Simulation summary

binary-encounter-Bethe (BEB) theory on G0W0 levels//ωB97X-D3(BJ) gives gaseous NClBr2 (name: dibromochloroamine) (remark: not checked against measurements) a peak position of the electron-impact ionization cross section of 66 eV.